Computed values

Compound & Space group & System & Functional & Remark & Lowest stable net charge [e] \\
\hline
cubic cerium dioxide & - & substitutional manganese impurity at the cerium site & DD-RSH-CAM & the carriers may be the host's own; a charge may not be stable; this method missed its lab check & -3 \\
monoclinic Al7BN8 & Cm & substitutional potassium impurity at the aluminum site, ordered alloy, Wyckoff position 4b, coordinated by 4 N at an average distance of 1.90 Å & DD-RSH-CAM & a lower state may be missing; a further charge may be stable & -2 \\